{"formula": "thermal Mo ALD on Mo(321) with Mo((CH3)3CN)2(N(CH3)2)2 as the precursor and then Si2H6 as the co-reactant", "case": "doses: 10 Pa for 2 s then 100 Pa for 10 s, with 5 s purges", "xc": "a mean-field microkinetic model on r2SCAN+rVV10//rev-vdW-DF2 (worse than guessing on published processes)", "remark": "this model missed its lab check; every site acts as a step edge in the model; the model has no sink for the precursor's carbon, so any that stays limits growth; saturation is unsure, as dense layers rebuild the surface; no growth of Mo, with solid MoSi2 favoured; that may be false, as this functional puts deposition too far uphill", "net Mo growth per cycle (100 °C) [atoms/nm²]": 0.00, "net Mo growth per cycle (300 °C) [atoms/nm²]": 0.00, "net Mo growth per cycle (400 °C) [atoms/nm²]": 0.00}